In the lab, unstrained SiC (4H, P63mc) shows a band gap of 3.25 eV (300 K). HSE06 gives 4H-SiC (space group P6<sub>3</sub>mc, No. 186) ([1-100]–[0001] shear strain: +2.4%) a calculated electronic band gap of 3.1 eV.
r2SCAN predicts that GdCdAsO (space group P4/nmm, No. 129) (biaxially strained by -2.4% in the (001) plane, cell otherwise fixed) has a calculated electronic band gap of 1.4 eV.
HSE06 gives La3Pd4Cu4 (space group Immm) (+1.5% uniaxial strain along [100]) a calculated electronic band gap of 0.0 eV.
SCAN predicts that CsCl-type LaP has a calculated electronic band gap of 0.0 eV.